When a neutral Sb-on-Pd antisite in PdCu4Sb (space group F-43m) (24-atom cell, from the pure elements) is calculated with GGA-PBEsol, the formation energy is 0.53 eV. When orthorhombic SrYAgSSe₂ (1 1 0) (space group Cmcm) (film thickness 11.8 Å) is calculated with HSE, the surface energy is 0.62 J/m2. When Cl incorporated on the O sublattice (4-fold site) in rhombohedral TiTa₃O₆ (space group R3̄) (1-in-24 replacement) is calculated with GGA-PBEsol (remark: doubtful: two programs disagree under PBEsol), the net spin moment of the cell is 0.955 μB. We ran HSE on neutral antisite Hf on the Ge sublattice in hexagonal HfRh₆Ge₃P (space group P6̄m2) (simulation box of 33 atoms) and found that its density of states within about 0.4 eV of the Fermi level is 0.317 states/eV per atom. When tetragonal CaPd₂InGa (1 0 0) (space group P4/nmm) (film thickness 4.3 Å) is calculated with r²SCAN, the density of states within about 0.2 eV of the Fermi level is 0.480 states/eV per atom. We ran MACE-MPA-0 (machine-learned potential) on a neutral Sb vacancy defect in trigonal Ga₆P₅Sb (space group P3m1) (48-atom simulation cell, with respect to the elemental phases) and found that its formation energy is 0.73 eV. We ran GGA-PBEsol on a (110) surface slab of PdNi₄ (slab thickness ca. 9 Å, Miller indices {100} in the underlying cubic lattice, Fe substitution at the outermost Pd positions) and found that its theoretical band gap is 0.00 eV. We ran HSE on CrPt5 (space group P4/mmm) (remark: doubtful: it includes the strain energy of another functional's geometry) and found that its formation energy is -0.17 eV/atom. When Be incorporated on the Pd sublattice in cubic VPd₃ (space group Pm3̄m) (1-in-24 replacement) is calculated with r²SCAN (remark: doubtful), the substitution energy is -0.01 eV. We ran r²SCAN on monoclinic Co₃Ga₂SnGe (space group C2/c) and found that its density of states within about 0.4 eV of the Fermi level is 0.429 states/eV per atom, its spin polarisation near the Fermi level is -7.73 %, its largest spin moment on one atom is 0.881 μB and its energy of mixing from Co3Ga2Ge2 and Co3Ga2Sn2 in the Immm structure is 6.406 meV/atom. We ran MS-PBEl on a neutral interstitial Cu atom in orthorhombic Gd₃AlO₆ (space group Cmc2₁) (40-atom simulation cell, with respect to the elemental phases) (remark: doubtful: it includes the strain energy of another functional's geometry) and found that its formation energy is 5.01 eV. We ran DFT-LDA on orthorhombic Sc₅Sb₄Bi (space group Immm) and found that its density of states within about 0.4 eV of the Fermi level is 0.220 states/eV per atom. When the (100) surface of Ba4Bi2O (space group I4mm) (10.4 Å film) is calculated with PBEsol+D3(BJ) (remark: doubtful: the cells may differ in a second way, such as a distortion that only some of them made, so their differences needn't come from the stated change), the theoretical smallest direct gap is 0.692 eV. We ran r²SCAN on Na incorporated on the Y sublattice (site 1 of 2) in cubic Y₂O₃ (space group Ia3̄) (1-in-16 replacement) and found that its net spin moment of the cell is 2 μB and its largest spin moment on one atom is 0.170 μB. When Au substituting for Pd (site 5 of 7) in Pd13Ag3 (space group Amm2) (1 in 26) is calculated with GGA-PBEsol, the substitution energy is -0.20 eV. We ran MS0 on trigonal Mg₃IrCu₂ (space group P3̄m1) and found that its density of states within about 0.4 eV of the Fermi level is 0.332 states/eV per atom.